Calculated properties

Task: estimate the HSE result for an As–C defect pair (AsSi–CO) in α-quartz silicon dioxide (space group P3_221, #154) (charge 0, spin 1/2, about C1 symmetry, nucleus: O with 2 Si at 1.60 to 1.61 Å, 2.87 Å from the atom with the most spin).
Answer: principal component of A(¹⁷O) with the smallest absolute value -0.67 MHz, principal component of A(¹⁷O) with the second-largest magnitude -0.72 MHz, ¹⁷O A-tensor eigenvalue of largest magnitude -10.6 MHz and core-polarisation term of the isotropic ¹⁷O HFCC 2.48 MHz

Q: What does HSE give for a vanadium-on-Zn substitution in zinc(II) oxide (charge +2, spin 1/2, about Cs symmetry, nucleus: O with 4 Zn at 1.95 to 1.99 Å, 3.79 Å from the atom with the most spin, mean of 2 alike)?
A: The principal component of A(¹⁷O) with the smallest absolute value is -0.48 MHz, the principal component of A(¹⁷O) with the second-largest magnitude is -0.58 MHz, the ¹⁷O A-tensor eigenvalue of largest magnitude is -1.32 MHz and the core-polarisation term of the isotropic ¹⁷O HFCC is 0.04 MHz.

Q: What does HSE give for N on O's site next to interstitial H in rutile SnO2 (space group P42/mnm) (charge +1, spin 1/2, about Cs symmetry, nucleus: O with 3 Sn at 2.07 to 2.09 Å and 1 H at 2.32 Å, 2.92 Å from the atom with the most spin, mean of 2 alike) (remark: a lower, rearranged state exists)?
A: The principal component of A(¹⁷O) with the smallest absolute value is -0.17 MHz, the principal component of A(¹⁷O) with the second-largest magnitude is -0.52 MHz, the ¹⁷O A-tensor eigenvalue of largest magnitude is -8.32 MHz and the core-polarisation term of the isotropic ¹⁷O HFCC is 1.78 MHz.

Q: What does HSE give for a Ni-on-Hf substitution (NiHf) in monoclinic hafnium dioxide (charge 0, spin 1, about C1 symmetry, nucleus: O with 3 Hf at 2.04 to 2.18 Å, 4.02 Å from the atom with the most spin) (remark: the ground state is unsure)?
A: The principal component of A(¹⁷O) with the smallest absolute value is -1.00 MHz, the principal component of A(¹⁷O) with the second-largest magnitude is -1.20 MHz, the ¹⁷O A-tensor eigenvalue of largest magnitude is -12.9 MHz and the core-polarisation term of the isotropic ¹⁷O HFCC is 3.17 MHz.